First-principles data

Ni(CH3CH(CH2)NC(CH3)NCH(CH3)CH3)(iPr-amd) adsorbed on Al/Ni-terminated NiAl(110), iPr-amd: N,N'-diisopropylacetamidinate by rev-vdW-DF2 (remark: this method missed its lab check) -> E_f (vs. Ni(s), CH4(g), NH3(g), H2(g)) 12.38 eV
gas-phase reaction Al(CH3CH(CH2)CH3)I2 → Al(CH3CHCH2)I2 + CH3 by a collision-limit estimate on CCSD(T)//PBE0-D3(BJ) with Lindemann falloff (remark: not checked against measurements) -> log10 of the upper limit to the rate constant in s⁻¹ at 300 °C in 100 Pa of N2 -10.8
Hf(MeCp)2Me(OMe) adsorbed on amorphous SiO2 with 4.1 F per nm², coverage 0.69 per nm², intact by ωB97M-V//r2SCAN+rVV10 (remark: not checked against measurements; partly dissociated, with a bond stretched by over 18%; one small patch, and a learned potential made the glass; the surface is metastable, as it has a lower form) -> E_ads (negative for stable adsorption) -1.01 eV
NiCl2 surface with (10-14) orientation, reaction Ni* + 2 Cl* + 2 pyridine(g) → Ni vacancy + NiCl2(py)2(g) (py = pyridine) at a top Ni atom (originally bonded to 5 Cl), 1.44 nm² cell by RPBE//r2SCAN+rVV10 (remark: not checked against measurements; a structure isn't fully relaxed; another spin state is close in energy; its electronic state is in doubt) -> total reaction energy per atom removed -0.08 eV
the gas-phase reaction SiH2(NMe2)2 + HF → SiHF(NMe2)2 + H2 by PBE0-D3(BJ) (remark: not checked against measurements; the barrier from the reactants' complex may be much higher) -> enthalpy of activation, ΔH‡, at T = 298 K for a single step, with separated reactants as the zero of enthalpy 89.8 kJ/mol, entropic term ΔS‡ of the one-step barrier at 298 K and 1 bar, measured from separated reactants -151 J/(mol K)
m-ZrO2, defect pair of a N-for-O substitution and a H interstitial defect, charge +2, at a 3-fold site of O, C1 symmetry, local vibrational mode: the 3rd highest of 3, mainly a stretch of O-N by RPBE at r2SCAN's lattice (remark: its lab check passed, but had no case like this) -> wave number within the harmonic approximation 869 cm-1
interstitial boron at the coincidence boundary between NiAl(110) and the Si-terminated (111) surface of 3C-SiC, one solute atom per 1.16 nm², matched at 10:14 surface cells, rotated by 10.9°, SiC strained by 1.4% and -0.6% by RPBE (remark: the same calculation in r2SCAN missed its lab check; an idealized interface, with no sites tried inside the SiC; a lower, rearranged form isn't counted; includes a transfer of charge that parted faces wouldn't have) -> effect of solute on work of separation, per solute atom, Rice-Wang (positive = cohesion-enhancing, negative = embrittling), SiC-side fracture surface carrying the solute -0.84 eV
amorphous oxide of Ga and Zn in the atomic ratio 1:5, Zn atom (bonded to 4 O; 3.56 Å from the defect) at an O vacancy holding one H (charge -1; as H on metal; the missing O was bonded to 4 Zn; nearest metals Zn at 1.8 Å, Zn at 1.8 Å, Zn at 2.2 Å, Zn at 2.7 Å and Zn at 3.3 Å) by HSE06 on r2SCAN geometries (remark: such values missed their lab check; a learned potential made the glass; metals trap two of the electrons, and in HSE06 such forms are almost never as stable as charge +1) -> nuclear quadrupole coupling constant C_Q of ⁶⁷Zn 36.2 MHz